Calculated properties

MnCrTa₂N₂ (P4mm) / PBEsol / G: 177 GPa / Young's modulus E: 450 GPa
YMgFeCo₃ (R3m) / r2SCAN / G: 45 GPa / Young's modulus E: 120 GPa
Fe₆CoPt (R3̄m) / r2SCAN / G: 92 GPa / Young's modulus E: 238 GPa
ZnHf2O5 (Cmcm) / r2SCAN / G: 59 GPa / Young's modulus E: 157 GPa
MnNi₂ (I4/mmm) / r2SCAN / G: 84 GPa / Young's modulus E: 216 GPa
Ba₂CrRuO₆ (R3̄m) / r2SCAN / G: 57 GPa / Young's modulus E: 147 GPa
CuFeO(OH)₂F (P1) / r2SCAN+U+rVV10 / G: 58 GPa / Young's modulus E: 151 GPa
Sr2CrTiO6 (Fm-3m) / r2SCAN+U / G: 118 GPa / Young's modulus E: 293 GPa
MnGa (P21) / r2SCAN / G: 28 GPa / Young's modulus E: 75 GPa
Ni₃TlBiS₂ (R3̄m) / r2SCAN / G: 31 GPa / Young's modulus E: 82 GPa
Rb₁₂GaGe₄TaS₁₈ (Cm) / r2SCAN+rVV10 / G: 8 GPa / Young's modulus E: 20 GPa
full-Heusler Fe₂TaAl (Fm3̄m) / r2SCAN / G: 162 GPa / Young's modulus E: 397 GPa
LiNbRu2 (Fm-3m) / r2SCAN / G: 62 GPa / Young's modulus E: 167 GPa
Mg₆Ni₃Fe₂O₁₂ (P3̄m1) / r2SCAN+U / G: 104 GPa / Young's modulus E: 260 GPa
(H₃O)Fe₂O(AsF₆)₄F (Pmc2₁) / r2SCAN+U+rVV10 / G: 15 GPa / Young's modulus E: 36 GPa
TaMoMn₃Si (P6₃mc) / r2SCAN / G: 135 GPa / Young's modulus E: 334 GPa